* MoP (molybdenum phosphide) [P-6m2, hexagonal], gallium diffusion via vacancies, on Mo's site, paired with a vacancy of Mo: optB86b-vdW on r2SCAN geometries (remark: not checked against measurements; a structure wasn't relaxed in its final electronic state; activation energies built on it missed their lab check) migration barrier (within the (001) plane) 3.64 eV, upper bound on the migration barrier (in all three dimensions) 4.95 eV, top of the highest hop in which the guest moves (above the lowest guest-vacancy pair) 3.64 eV